{"formula": "Co2Cu3", "sg": "R-3m", "xc": "DFT-r2SCAN", "magnetization M [μ_B/atom]": 0.7}
{"formula": "infinite-layer LaNiO2", "case": "+2.4% [001] uniaxial strain", "xc": "optPBE-vdW", "magnetization M [μ_B/atom]": 0.0}
{"formula": "epsilon-Co3N", "case": "+1.6% (10-10) biaxial strain, out-of-plane dimension fixed", "xc": "DFT-r2SCAN", "magnetization M [μ_B/atom]": 1.0}
{"formula": "Fe5Si", "sg": "C2/m", "case": "magnetic ordering: ferromagnetic", "xc": "r²SCAN+rVV10", "magnetization M [μ_B/atom]": 2.1}